The reaction Zn-O + H2O → Zn-OH + H-O of one molecule with one Zn-O bond in amorphous InGaZnO4 (at one 2.05 Å bond picked for a low transition state, with the attacked Zn bonded to 4 O, and the leaving O to 2 Ga and 2 Zn at angles of 99°, 113° and 126° to the bond) was studied in PBE0-D3(BJ) on r2SCAN+rVV10 geometries (remark: barely checked against measurements; a learned potential made the glass; other bonds change too; probably about 0.2 eV too low, to judge by coupled cluster on molecules; the search is unsure in glasses with a metal), where its TS energy (relative to the isolated molecule and bare glass) equals 0.17 eV and its activation energy relative to the molecule's lowest-energy state next to the bond equals 1.24 eV.